DFT results

InP, nitrogen–hydrogen complex (N$_{P}$–H$_{i}$), 0 charge state, S = 1/2, near-C3v symmetry by r²SCAN on HSE06 geometries -> summed spin population Σρ(H) 0.20 electrons, summed spin population Σρ(In) 0.39 electrons, summed spin population Σρ(N) 0.07 electrons, summed spin population Σρ(P) 0.34 electrons